{"compound": "monoclinic AgCo3NbNi", "space_group": "Cm, No. 8", "system": "Cm configuration, 33% heteroatomic pairs", "method": "HSE06 hybrid DFT", "remark": "doubtful: it includes the strain energy of another functional's geometry", "energy difference ΔE with respect to the R3m ordered configuration [meV/atom]": -11.17}
{"compound": "Au2InSn", "space_group": "Cm", "method": "DFT-LDA", "remark": "doubtful: it includes the strain energy of another functional's geometry", "energy difference ΔE with respect to the R3m ordered configuration [meV/atom]": 24.61}